bare Ru(0001) versus methylated amorphous SiO2 (a model of SiOCH), with 2.8 Si-CH3 and 1.4 OH per nm², initial uptake of RuO4 after the inhibitor benzotriazole (100 Pa; a layer with a one-molecule gap in each cell wherever it stays), precursor at 10 Pa by transition-state theory on rev-vdW-DF2//r2SCAN+rVV10 (no better than guessing on published processes) (remark: this method missed its lab check on sticking probabilities; first steps on ideal surfaces, not a film's selectivity; one patch of a glass that a learned potential made; the slab may have a lower form; this approach missed its lab check on selectivity; uptake on Ru(0001) may be too high; uptake on SiOCH may be too low) -> log10[uptake rate on Ru(0001) / uptake rate on SiOCH] at 150 °C 13.8, log10[uptake rate on Ru(0001) / uptake rate on SiOCH] at 250 °C 11.9, log10[uptake rate on Ru(0001) / uptake rate on SiOCH] at 350 °C 10.6